compound	space group	functional	result
Sc2 Y1 Zn2	P4/mbm, #127	r2SCAN	L* 76; a* 3; colour coordinate b* 8; CIELAB chroma C* 9
Hg1 O1 Rb2	Cm, #8	r2SCAN+rVV10 shifted to the HSE06 gap	refractive index n_b at 589 nm 1.62; index of refraction at 589 nm along a principal axis tilted 28° from a 2.30; refractive index (589 nm, 43° from c) 2.73
Ir2 Sr1 Ta1 Ti1	I-4m2, #119	r2SCAN	atomic volume 20.7 Å3/atom
Ca5 In1 Sn4	P4/mmm, #123	r2SCAN	E_f -0.65 eV per atom
Al2 Ca1 Ga4	Cmcm, #63	r2SCAN	atomic volume 19.9 Å3/atom
RbBiClF3	C2/m	r2SCAN shifted to the HSE06 gap	refractive index (589 nm, 20° from c) 1.65; refractive index n_b at 589 nm 1.67; index of refraction at 589 nm along a principal axis tilted 34° from a 1.72
Co1 Cr1 Mg14 O16	P4/mmm, #123	r2SCAN+U	E_f -2.84 eV per atom
C18H8F2S2	P21/c, #14	r2SCAN+rVV10	V_zz at the S nucleus -19.4 ×10²¹ V/m²; asymmetry parameter of the electric field gradient at S 0.99; S NQCC (absolute value) 32.6 MHz; maximum sulfur nuclear quadrupole resonance (NQR) frequency 18.7 MHz; V_zz at the F nucleus 27.6 ×10²¹ V/m²; asymmetry parameter of the electric field gradient at F 0.15